- Ni3Si in Pm-3m, Zn migration by the vacancy mechanism, on Ni's site, paired with a vacancy of Ni: r2SCAN meta-GGA Bader charge on Zn at the saddle point 0.23 e, m_Zn at the TS 0 μB, saddle-point relaxation volume 1.8 Å³, d_min(Zn-Ni) at the TS 2.32 Å, d_min(Zn-Si) at the TS 2.55 Å
- α-quartz SiO2(10-10) with 7.6 vicinal silanols per 100 Å², etch step (*O)Si(OH)3 + H2O(g) → *OH + Si(OH)4(g) (H2O breaking the last Si-O back bond, with a neighbouring group of the surface as the proton's relay; once the site has reacted with 2 H2O), computational cell spanning 1.31 nm² in the surface plane: HSE06-D3(BJ)//r²SCAN+rVV10 (remark: r2SCAN+rVV10 missed its lab check on barriers) intrinsic activation barrier (referenced to the adsorbed reactants) 2.03 eV, ETS (relative to separated reactants) 1.26 eV, reverse activation energy relative to the adsorbed products 1.51 eV
- Ar at the [1-10] Σ11 (332) symmetric tilt grain boundary in bcc Mo, solute swapped for a Mo atom 2.0 Å from the plane of the boundary, one per 0.93 nm² of boundary area: r2SCAN meta-GGA (remark: this method missed its lab check) dopant or impurity segregation energy, bulk Mo substitutional site as zero (negative if trapped) -1.55 eV
- abstraction SiF4(g) + GeH3(g) → SiF3(g) + GeH3F(g): transition-state theory with Eckart tunneling on r²SCAN-D4//ωB97X-D3(BJ) log₁₀ of the second-order rate constant (cm³ molecule⁻¹ s⁻¹) in the infinite-pressure limit at 100 °C -33.7, log₁₀ of the second-order rate constant (cm³ molecule⁻¹ s⁻¹) in the infinite-pressure limit at 200 °C -29.2, log₁₀ of the second-order rate constant (cm³ molecule⁻¹ s⁻¹) in the infinite-pressure limit at 300 °C -26.3, log₁₀ of the second-order rate constant (cm³ molecule⁻¹ s⁻¹) in the infinite-pressure limit at 400 °C -24.2
- transition state of the gas-phase protolysis Ti(N(CH3)2)2Cl2 + HCl → Ti(N(CH3)2)Cl3 + HN(CH3)2, on the singlet surface: ωB97X-D3(BJ) magnitude of the imaginary vibrational frequency 618 cm-1, sum of Hirshfeld charges on the atoms of the first reactant 0.26 e
- reaction NiCp(NO)* → Ni(cyclo[CCHCHCHCH])(NO)* + H* on Al/Ni-terminated NiAl(110) precovered with 4.3 C2H5 per nm², 0.94 nm² of surface per periodic cell: harmonic transition-state theory on optB88-vdW//rev-vdW-DF2 (remark: the same calculation in rev-vdW-DF2 missed its lab check on clean surfaces' barriers; the layer rearranges into a higher form than its reference, and a lower one may exist; the barrier may be too high, as the path starts above the reactants' lowest state; may be too fast, as any rise to the separated fragments isn't counted) log10 of the forward rate constant in s⁻¹ at 200 °C -5.8, log10 of the forward rate constant in s⁻¹ at 300 °C -2.5, log10 of the forward rate constant in s⁻¹ at 400 °C -0.2
- Si, bismuth on a lattice site (Bi_Si), charge 0, spin 1/2, about Td symmetry, nucleus: Si with 4 Si at 2.35 to 2.36 Å, 5.78 Å from the atom with the most spin, mean of 12 alike: DD-PBE0 on HSE06 geometries (remark: the cell is far too small for this state) net unpaired spin inside the atomic Voronoi polyhedron 0.004 electrons
- V_N near the interfaces of SiO2 on polar-terminated GaN, 0.7 Å into the GaN from interface 2, the N face, (000-1), of GaN against SiO2, at a site bonded to 3 Ga + 1 Si, Fermi level at the VBM of GaN, against N2 molecules: HSE06 hybrid DFT (remark: one site in one model; the defect moves or rebonds away from this site; not checked against measurements) defect formation energy E_f for q = +2 -0.32 eV, defect formation energy E_f for q = +1 -0.02 eV
- TiAlN2 in I4_1/amd, No. 141, Nb_i migration, chemically ordered alloy: r2SCAN meta-GGA Bader charge on Nb at the saddle point 0.90 e, m_Nb at the TS 0 μB, saddle-point relaxation volume 29.2 Å³, d_min(Nb-N) at the TS 1.96 Å, d_min(Nb-Al) at the TS 2.25 Å
- clausthalite (PbSe), interstitial boron atom (B_i): HSE06 + a hydrogenic model with r²SCAN's band mass (remark: a lower state may be missing; spin-orbit coupling matters here, and is left out; this method missed its lab check) (0/+1) charge transition level above the VBM 0.72 eV, (0/+1) charge transition level below the CBM 0.00 eV
- amorphous mixed oxide of indium, gallium and zinc in the atomic proportions 1:3:2, O atom (bonded to 1 In, 1 Ga and 1 Zn; 3.79 Å from the defect) at an O vacancy with one H 2.5 Å away (charge -1; as H on metal; the missing O was bonded to 2 In, 1 Ga and 1 Zn; the metals nearest to the vacant site are In at 1.8 Å, In at 1.9 Å, Ga at 2.3 Å, Zn at 2.5 Å and Zn at 3.7 Å): HSE06 on r²SCAN geometries (remark: such values missed their lab check; a learned potential made the glass; metals trap two of the electrons, and in HSE06 such forms are almost never as stable as charge +1) C_Q (e²qQ/h) of ¹⁷O 4.14 MHz
- extra H atom at an interstitial site near the amorphous La2O3/amorphous SiO2 interface, amorphous La2O3 layer, 4.0 Å away from interface 1, bonded to 1 oxygen when the charge is +2 and to 2 lanthanum when it is -1, Fermi level at the top of the valence band of amorphous La2O3, with respect to H2 molecules: HSE06 hybrid DFT (remark: one site in one model; its depth differs with its charge; not checked against measurements) defect formation energy E_f for q = -1 3.11 eV
- gaseous Cr(CO)4(OH2), name: aquatetracarbonylchromium: B2GP-PLYP-D3(BJ)//ωB97X-D3(BJ) (remark: not checked against measurements; the double hybrid and the other functionals disagree; a ground state's spin is unsure; spin-contaminated; this method's vertical and adiabatic electronic energies are in an impossible order, so at least one is poor) adiabatic ionization potential 8.43 eV
- parallel CdI2-type ZnBr2-on-HfSe2 bilayer, AbC AbC stacked, registry given bottom first, anions in caps, strained to a shared lattice constant a: rev-vdW-DF2 (remark: not checked against measurements; sensitive to the choice of valence shells) van der Waals gap (distance between facing atomic planes) 3.143 Å
- Ge(111), with one H on each top Ge atom, etch step (*Ge)3GeH + F2(g) → (*Ge)2GeHF + *GeF (F2 breaking the Ge-Ge back bond), 1.25 nm² cell: r²SCAN+rVV10 zero-point vibrational energy (ZPVE) contribution to the reaction energy from isolated reactants to product 0.05 eV
- bare monoclinic ZrO2(-111), surface Zr atom (bonded to 6 O, and to Cl of the adsorbate; 1.4 Å below the adsorbate-free surface's top heavy atom; one of 3 alike) beside intact adsorbed Si2Cl6, coverage 0.75 per nm²: PBEsol ΔSCF on r²SCAN+rVV10 geometries (remark: its lab check passed, but had no case like this; its calibration, in a metal, may not carry over; at best metastable, as a reacted form is lower; less sure for a transition metal in a compound) Zr 3d5/2 binding energy (referenced to the vacuum level of the adsorbate-free surface, calibrated to one measured line) 186.48 eV